PBEsol predicts that Y₂PdAg [Fm3̄m] has an energy of formation of -0.59 eV per atom. evGW0@r²SCAN gives Cu₂CaGeS₂Te₂ [Fmm2] a calculated smallest direct gap of 1.708 eV. HISS predicts that Mg2Hg4TeSSe4 [C2/m] has a volume of 23.0 Å³ per atom. r2SCAN gives ScAgCuSi [F4̄3m] an energy of formation of -0.18 eV per atom. PBEsol gives BaHfV₂O₈ [P3̄m1] ((101̄0)-plane biaxial strain: +1%) a volume of 16.5 Å³ per atom. GW (G0W0@HSE06) predicts that Sc₂BiSb₅S₁₂ [P1] has a calculated band gap of 2.84 eV. LDA gives CaPdCu₄ [F4̄3m] a density of states within about 0.2 eV of the Fermi level of 0.251 states/eV per atom. PET-MAD-S 1.6 (machine-learned potential) predicts that MgZnSSe [R3m] has a volume of 22.8 Å³ per atom.